Mn$_{2}$BeMgTe$_{4}$ (Cm, no. 8) was studied in HSE06, where its m$_{e}$* equals 0.70 m_0.
BaAl2ZrO6 (P21/c) (at 2.5 GPa) was studied in r2SCAN, where its m$_{e}$* equals 0.93 m_0.
Within r²SCAN+D3(BJ), C$_{10}$H$_{6}$Ga$_{2}$F$_{4}$N$_{4}$ (C2/m, no. 12) (+3% strain along the [001] axis, no transverse cell relaxation) is found to have a m$_{e}$* of 3.60 m_0.
tetragonal SnSrO$_{3}$ (I4/mcm, no. 140) (-3.6% strain along the [110] axis, no transverse cell relaxation) was studied in r2SCAN, where its m$_{e}$* equals 0.32 m_0.
Within rSCAN, BrI (Cmcm, no. 63) ((001) in-plane biaxial strain of -1%) is found to have a m$_{e}$* of 0.80 m_0.
Within rSCAN, Li$_{4}$HF$_{3}$ (Pm$\bar{3}$m, no. 221) (+1.5% strain along the [111] axis, no transverse cell relaxation) is found to have a m$_{e}$* of 1.21 m_0.
C$_{6}$H$_{3}$Cl$_{3}$ (C2/c, no. 15) was studied in HSE06+D3, where its m$_{e}$* equals 4.33 m_0.
Al$_{3}$Ga$_{5}$Te$_{3}$Se$_{5}$ (P3m1, no. 156) was studied in r²SCAN+D3(BJ), where its m$_{e}$* equals 0.51 m_0.
VTaCu$_{6}$Te$_{8}$ (P$\bar{4}$m2, no. 115) ((110) in-plane biaxial strain of +2%) was studied in PBEsol, where its m$_{e}$* equals 1.11 m_0.
SO$_{2}$ (Aea2, no. 41) (at 1 GPa) was studied in TM, where its m$_{e}$* equals 2.52 m_0.
Within r2SCAN, La3Ta2N5O2 (I4/mmm) is found to have a m$_{e}$* of 0.19 m_0.
Within mBEEF, CrAgLiO$_{4}$ (I$\bar{4}$, no. 82) is found to have a m$_{e}$* of 2.10 m_0.